Simulation summary

TaN (tantalum nitride) (P-6m2), WC-type, uniaxial tension along [2-1-13], other stress components relaxed / r2SCAN (remark: not checked against measurements; approximate; only a few wavevectors were tested) / true stress at the onset of the first instability (elastic) 46.0 GPa / engineering strain at which the crystal first becomes unstable in tension 13.1 %
ScN (Fm-3m), in shear on (110) along [1-10], other stresses relaxed / r2SCAN (remark: not checked against measurements; approximate; only a few wavevectors were tested) / ideal strength (true stress, limited by phonon instability) 7.81 GPa / γ<sub>eng</sub> at first instability 5.3 %